Computed values

* PdK2Te2 in #71, (100) face, 12.0-Å-thick slab: DFT-HSE06 (remark: doubtful: it includes the strain energy of another functional's geometry) γ_surf 0.56 J m-2
* GaMg8 in #139: DFT-r2SCAN cell volume per atom 21.5 Å³ per atom
* Sc2SiSe in #63, (001) face, 7.4-Å-thick slab: mBEEF (remark: doubtful: it includes the strain energy of another functional's geometry) γ_surf 1.16 J m-2
* HfSn2S6 in P-3m1, As substituting for S (site 1 of 3), 1 in 24: BEEF-vdW substitution energy 1.88 eV
* GaAg5Ba6 in #12, point defect V_Ag^{0} (site 3 of 3), cell size N_atoms = 24: DFT-PBEsol electronic DOS in a window of about ±0.4 eV centered on the Fermi energy 0.812 states/eV per atom
* TiAl2 in I41/amd, W substituting for Ti, 1 in 8: r2SCAN-L electronic DOS in a window of about ±0.4 eV centered on the Fermi energy 0.489 states/eV per atom
* Pb7SSe4Te2 in #107, point defect V_Se^{0} (site 4 of 4), cell size N_atoms = 28: DFT-r2SCAN net spin magnetic moment per cell 0.000 Bohr magnetons, largest atomic spin magnetic moment 0.000 Bohr magnetons
* Al4CuAg3La2 in #21: DFT-r2SCAN lattice parameter a 6.264 Å, b lattice parameter 6.265 Å, unit-cell parameter c 10.59 Å